First-principles data

DFT-r2SCAN run on NiS (nickel sulfide) (P42/mnm) finished: Ni 3d orbital occupancy per atom = 8.7, normalized first moment of the occupied Ni 3d projected density of states about E_F = -2.33 eV, S 3p orbital occupancy per atom = 4.6, normalized first moment of the occupied S 3p projected density of states about E_F = -4.67 eV
r2SCAN+rVV10 run on LiCa2LaTe4 (P2/m) finished: nearest-neighbour Li–Te distance = 3.10 Å, nearest-neighbour Ca–Te distance = 3.13 Å, nearest-neighbour La–Te distance = 3.17 Å
r2SCAN+rVV10 run on C4H4FN3O (P21/c) finished: conduction-band effective mass = 3.80 mₑ
DFT-r2SCAN run on ordered Ga0.7Al0.3 (C2/m) finished: ε_2^inter(3 eV) = 4.2, ε_2^inter(5 eV) = 0.78
DFT-r2SCAN run on LaAg2As2 (I4/mmm) finished: normalized first moment of the occupied As 4s projected density of states about E_F = -11.00 eV, As 4p orbital occupancy per atom = 3.8, normalized first moment of the occupied As 4p projected density of states about E_F = -3.16 eV
DFT-r2SCAN run on Bi6HfO16P2 (C2) finished: V/N = 14.3 Å³/atom
DFT-r2SCAN run on Ra5CmO6 (C2/m) finished: V/N = 21.7 Å³/atom
DFT-r2SCAN run on ScP5 (scandium phosphide) (P21/m) finished: DOS effective mass m_d* of the conduction band = 0.70 mₑ, N_c at 300 K = 1.5e+19 cm^-3, energy distance from the lowest conduction band to the next = 0.50 eV, hole effective mass = 0.80 mₑ, density-of-states mass m_d* for holes = 0.76 mₑ, 300 K effective density of valence-band states N_V = 1.7e+19 cm^-3
r2SCAN+U run on KSn2MoF8 (potassium tin molybdenum fluoride) (P-1) finished: K 3p orbital occupancy per atom = 6.0, VBM-referenced center of mass of the occupied K 3p partial DOS = -12.23 eV, Sn 5s orbital occupancy per atom = 1.7, VBM-referenced center of mass of the occupied Sn 5s partial DOS = -3.78 eV, Sn 5p orbital occupancy per atom = 0.9, VBM-referenced center of mass of the occupied Sn 5p partial DOS = -4.05 eV
r2SCAN+rVV10 shifted to the HSE06 gap run on F2H6N2Pb (C2/m) finished: index of refraction for b-polarized light (589 nm) = 1.63, refractive index at 589 nm for light polarized nearly perpendicular to the ab plane = 1.65, n (λ = 589 nm, E at 4° to a) = 1.74
DFT-r2SCAN run on YFeRhGe2 (yttrium iron rhodium germanide) (I-4m2) finished: V/N = 17.2 Å³/atom
DFT-r2SCAN run on Ni3Zn2B (nickel zinc boride) (C2/m) finished: nearest-neighbour Ni–B distance = 2.03 Å, nearest-neighbour Ni–Zn distance = 2.50 Å
r2SCAN+rVV10 run on CsAuSe4 (cesium gold selenide) (Cmcm) finished: Cs 5p orbital occupancy per atom = 6.0, VBM-referenced center of mass of the occupied Cs 5p partial DOS = -8.52 eV, Au 5d orbital occupancy per atom = 9.4, VBM-referenced center of mass of the occupied Au 5d partial DOS = -4.64 eV, Se 4p orbital occupancy per atom = 4.4, VBM-referenced center of mass of the occupied Se 4p partial DOS = -3.03 eV
DFT-r2SCAN run on Pd3GaSb (palladium gallium antimonide) (P21/m) finished: Pd 4d orbital occupancy per atom = 9.3, normalized first moment of the occupied Pd 4d projected density of states about E_F = -3.18 eV, Ga 4s orbital occupancy per atom = 1.2, normalized first moment of the occupied Ga 4s projected density of states about E_F = -6.39 eV, Ga 4p orbital occupancy per atom = 1.9, normalized first moment of the occupied Ga 4p projected density of states about E_F = -3.59 eV
DFT-r2SCAN run on KTlF2 (potassium thallium fluoride) (P21/m) finished: mean Bader charge on potassium atoms = 0.88 e, mean Bader charge on thallium atoms = 0.80 e, mean Bader charge on fluorine atoms = -0.84 e
r2SCAN+rVV10 run on HfSiTe (P4/nmm) finished: calculated energy band gap = 0.00 eV